First-principles data

## AsP, atomically thin sheet
HSE06@PBE results
calculated E_gap: 1.15 eV